Within transition-state theory on HSE06-D3(BJ)//r2SCAN+rVV10, the reaction O-H* + Hf(MeCp)2Me2 → O-Hf(MeCp)2Me* + CH4 (Hf(MeCp)2Me2 = dimethylbis(methylcyclopentadienyl)hafnium) on amorphous SiO2 with 4.1 OH per nm² (1.45 nm² cell, gas at 10 Pa) (remark: not checked against measurements; one patch of a glass that a learned potential made; the slab has a lower form) is found to have an E_a for desorption of the gaseous product (Arrhenius, 250 °C) of 0.08 eV and a log10(k_des/s⁻¹) of the gaseous product at 250 °C of 12.2.